r²SCAN+rVV10 gives monoclinic Ni(BF<sub>4</sub>)F<sub>2</sub> (C2/m) a calculated band gap of 0.00 eV.

r2SCAN predicts that hexagonal Zr<sub>4</sub>MoC<sub>4</sub>N (P6<sub>3</sub>/mmc) has a calculated band gap of 0.00 eV.

DD-r²SCANH with spin-orbit coupling gives rhombohedral LuScN<sub>2</sub> (R-3m) a calculated band gap of 0.74 eV.

HSE06 predicts that cubic YAlO<sub>3</sub> (Ia-3) has a calculated band gap of 6.13 eV.

r2SCAN predicts that rhombohedral ScAl<sub>3</sub>F<sub>12</sub> (R-3c) has a calculated band gap of 7.54 eV.

HSE06 gives tetragonal LiBaAgGeS<sub>4</sub> (P-42<sub>1</sub>m) a calculated band gap of 2.71 eV.

HSE06 predicts that orthorhombic Cr<sub>3</sub>Mo<sub>2</sub>O<sub>12</sub> (Pbcn) has a calculated band gap of 3.21 eV.

HSE06 gives trigonal PbAs<sub>2</sub>O<sub>6</sub> (P-31m) a calculated band gap of 3.83 eV.

r2SCAN predicts that Hf9C4N6 (C2/c) has a calculated band gap of 0.00 eV.

HSE06 gives orthorhombic Ba<sub>3</sub>SiTe<sub>5</sub> (Pna2<sub>1</sub>) a calculated band gap of 1.98 eV.

HSE06 gives rhombohedral ScSbSi<sub>2</sub>S<sub>6</sub> (R3) a calculated band gap of 2.21 eV.

r2SCAN gives rhombohedral YHf<sub>6</sub>Pt<sub>7</sub>Ge<sub>7</sub> (R3) a calculated band gap of 0.00 eV.

HSE06 gives rhombohedral Pb<sub>21</sub>CoV<sub>7</sub>O<sub>32</sub>(PO<sub>4</sub>)<sub>6</sub> (R3) a calculated band gap of 2.81 eV.

HSE06 predicts that CoSb2-type IrN<sub>2</sub> has a calculated band gap of 1.18 eV.

HSE06 gives rhombohedral Ca<sub>2</sub>SbI (R-3m) a calculated band gap of 1.73 eV.

r²SCAN+rVV10 predicts that tetragonal CuAl<sub>4</sub>P<sub>7</sub> (I4<sub>1</sub>/a) has a calculated band gap of 0.88 eV.

DD-r²SCANH with spin-orbit coupling predicts that tetragonal Ba<sub>12</sub>Zn<sub>12</sub>ZrTiS<sub>28</sub> (I4/m) has a calculated band gap of 2.67 eV.

HSE06 gives TcSi15N31F (R3) a calculated band gap of 2.34 eV.

r2SCAN gives orthorhombic MoOsB<sub>4</sub> (Pmma) a calculated band gap of 0.00 eV.

r²SCAN+rVV10 predicts that monoclinic BiGaS<sub>3</sub> (Pm) has a calculated band gap of 2.20 eV.

r²SCANh gives triclinic Ag<sub>24</sub>PdS<sub>7</sub>Br<sub>8</sub> (P-1) a calculated band gap of 1.46 eV.

r²SCAN+D4 gives BiAl₂O₃F₃ (P6₃cm) a calculated band gap of 5.34 eV.

HSE06 predicts that CsRbTl2Te4 (I422) has a calculated band gap of 0.87 eV.

HSE06 gives AlSiAs (P3m1) a calculated band gap of 0.09 eV.

r²SCAN+rVV10 gives orthorhombic Ag<sub>2</sub>SnTe<sub>2</sub>S (Cmc2<sub>1</sub>) a calculated band gap of 0.15 eV.

HSE06 gives Zn4Ga3Al5O16 (P2) a calculated band gap of 5.31 eV.

HSE06 gives trigonal Tl<sub>2</sub>WO<sub>6</sub> (P321) a calculated band gap of 2.50 eV.

HSE06 predicts that tetragonal La<sub>3</sub>O<sub>4</sub>Cl (P4/mmm) has a calculated band gap of 3.92 eV.

r2SCAN predicts that MgRh2Pb (Pmma) has a calculated band gap of 0.00 eV.

r2SCAN predicts that K8HfNb7O24 (R3m) has a calculated band gap of 0.00 eV.

r²SCAN+rVV10 predicts that monoclinic BiSbTe<sub>3</sub> (P2/m) has a calculated band gap of 0.47 eV.

HSE06 gives tetragonal NaZnAs (P4/nmm) a calculated band gap of 1.15 eV.